Computed values

Cs3Li2Br5 in Imm2, orthorhombic was studied in DFT-PBEsol, where its lowest zone-centre optic mode frequency (negative when imaginary) equals 30.61 cm-1, its mean electronic dielectric constant ε∞ equals 3.100 and its polarization-averaged long-wavelength refractive index equals 1.761.
Ti3Cu4 in I4/mmm, tetragonal ((001) plane strained biaxially by -2%) was studied in DFT-r2SCAN, where its lowest zone-centre optic mode frequency (negative when imaginary) equals 118.8 cm-1.
PtIn2 in Fm-3m, cubic ([110], [001] shear strain component = +1.5%) was studied in DFT-HSE06, where its lowest zone-centre optic mode frequency (negative when imaginary) equals 133.5 cm-1.
Within DFT-r2SCAN, CuAgB2S4 in I-4, tetragonal ((100) plane strained biaxially by +1.2%) is found to have a lowest zone-centre optic mode frequency (negative when imaginary) of 64.37 cm-1.
Be3ZnS3Se in P3m1, trigonal was studied in BLYP+U, where its lowest zone-centre optic mode frequency (negative when imaginary) equals 78.79 cm-1.
Within DFT-PBEsol, CuGeF6 in P-1 (-1.5% biaxial strain in the (001) plane) is found to have a lowest zone-centre optic mode frequency (negative when imaginary) of 109.2 cm-1.
Within DFT-r2SCAN, tetragonal BaO2 in I4/mmm (-1.5% biaxial strain in the (110) plane) is found to have a lowest zone-centre optic mode frequency (negative when imaginary) of 154.5 cm-1.
AuCd5 in P-62m was studied in DFT-PBEsol, where its lowest zone-centre optic mode frequency (negative when imaginary) equals 59.39 cm-1.
ZrHfNiSi3 in Amm2 was studied in MACE-MPA-0 (machine-learned potential), where its lowest zone-centre optic mode frequency (negative when imaginary) equals 108.9 cm-1.
Within MACE-MPA-0 (machine-learned potential), Mn2CoSn in F-43m, cubic ((111) plane strained biaxially by +2%) is found to have a lowest zone-centre optic mode frequency (negative when imaginary) of 134.7 cm-1.
Within DFT-HSE06, TaCoSn in F-43m, cubic (lattice parameters set to VCoSn values) is found to have a lowest zone-centre optic mode frequency (negative when imaginary) of 217.2 cm-1.
Within DFT-HSE06, Mg2Y3In in P-3m1, trigonal is found to have a lowest zone-centre optic mode frequency (negative when imaginary) of 78.40 cm-1.
Within SevenNet-0 (machine-learned potential), PdRuF6 in R-3, rhombohedral (under biaxial strain of +1% in the (0001) plane, other dimensions fixed) is found to have a lowest zone-centre optic mode frequency (negative when imaginary) of 108.7 cm-1.
LiZn2ScSe4 in I-42m, tetragonal (under 1.5 GPa) was studied in PET-OMat-S (machine-learned potential), where its lowest zone-centre optic mode frequency (negative when imaginary) equals 63.42 cm-1.
Within Tersoff (force field), WZ GaAs ((11-20) plane strained biaxially by +1.5%) is found to have a lowest zone-centre optic mode frequency (negative when imaginary) of 92.74 cm-1.
Ba2HgO2Cl2 in C2/m was studied in DFT-PBEsol, where its lowest zone-centre optic mode frequency (negative when imaginary) equals 70.52 cm-1, its mean electronic dielectric constant ε∞ equals 3.706 and its polarization-averaged long-wavelength refractive index equals 1.925.
orthorhombic CsPbBr3 ([001] axis strained by +1.6%, remaining dimensions unchanged) was studied in DFT-r2SCAN, where its lowest zone-centre optic mode frequency (negative when imaginary) equals 18.15 cm-1, its mean electronic dielectric constant ε∞ equals 3.586 and its polarization-averaged long-wavelength refractive index equals 1.894.
MgO in R3m, rhombohedral was studied in PET-OMAD-S (machine-learned potential), where its lowest zone-centre optic mode frequency (negative when imaginary) equals 136.9 cm-1.
SbCoF6 in R-3, rhombohedral was studied in PET-OMat-S (machine-learned potential), where its lowest zone-centre optic mode frequency (negative when imaginary) equals 65.04 cm-1.
AgCuCdSiTe4 in I-4, tetragonal ((110) plane strained biaxially by +1%) was studied in DFT-HSE06, where its lowest zone-centre optic mode frequency (negative when imaginary) equals 38.27 cm-1.
Within DFT-PBEsol, MgYPdAg in F-43m, cubic is found to have a lowest zone-centre optic mode frequency (negative when imaginary) of 72.28 cm-1, an electron-phonon coupling parameter of 0.675 and an electron mean free path at 300 K of 4.798 nm.
SnPb2CGe2 in I-4m2, tetragonal was studied in SevenNet-0 (machine-learned potential) (remark: doubtful: it relaxed to a cell whose proportions differ from the given one's by over 8%), where its lowest zone-centre optic mode frequency (negative when imaginary) equals 38.53 cm-1.
MnB2 in P6_3/mmc, hexagonal (lattice parameters set to WB2 values) was studied in DFT-r2SCAN, where its lowest zone-centre optic mode frequency (negative when imaginary) equals 103.3 cm-1.
SrRu2O6 in P-31m, trigonal ((10-10) plane strained biaxially by -1.6%) was studied in GAM, where its lowest zone-centre optic mode frequency (negative when imaginary) equals 112.3 cm-1.